Calculated properties

compound, system, method, remark, Cu-P distance in the transition state (breaking bond) [Å], magnitude of the transition state's imaginary frequency (rigid slab) [cm-1], net Bader charge on the adsorbate in the transition state [e], zero-point correction to the forward barrier [eV]
reaction Cu(P(CH3)3)(Cp)* → Cu(Cp)* + P(CH3)3* on Al-terminated θ-CuAl2(001) precovered with 2.7 CH3CH(CH2)CH3 per nm², simulation cell of 1.83 nm² in the surface plane, rev-vdW-DF2, "the surface itself rearranges; the layer rearranges into a higher form than its reference, and a lower one may exist; the search may have missed a lower arrangement of the layer", 2.84, 47, -2.21, -0.02